First-principles data

1. hexagonal RbZnAs (P6₃/mmc), temperature: 300, doping: 20: r²SCAN with spin-orbit coupling conductivity mass with 10²⁰ electrons per cm³ at 300 K 0.23 mₑ, peak power factor with electrons at 300 K for 10 fs 1.5 μW/(cm K²), peak power factor with electrons at 300 K for 10 fs along the best axis 1.9 μW/(cm K²), conductivity mass with 10²⁰ holes per cm³ at 300 K 0.49 mₑ, peak power factor with holes at 300 K for 10 fs 5.2 μW/(cm K²), peak power factor with holes at 300 K for 10 fs along the best axis 7.7 μW/(cm K²)
2. AgBiSe2 (P-3m1), temperature: 300, doping: 20: r²SCAN with spin-orbit coupling conductivity mass with 10²⁰ electrons per cm³ at 300 K 0.32 mₑ, peak power factor with electrons at 300 K for 10 fs 4.7 μW/(cm K²), peak power factor with electrons at 300 K for 10 fs along the best axis 8.9 μW/(cm K²), conductivity mass with 10²⁰ holes per cm³ at 300 K 0.46 mₑ, peak power factor with holes at 300 K for 10 fs 29.5 μW/(cm K²), peak power factor with holes at 300 K for 10 fs along the best axis 29.7 μW/(cm K²)